Calculated properties

crystal	case	method	remark	energy ΔE relative to a phase-separated mixture of 0.5 MgO (B1) and 0.5 BeO (B4) [meV per formula unit]
MgO/BeO superlattice (rock salt, (110) orientation)	period of 1 + 1 cation planes, relaxed to zero stress	DFT-PBEsol	not checked against measurements; the rock-salt cell is probably only metastable	471.0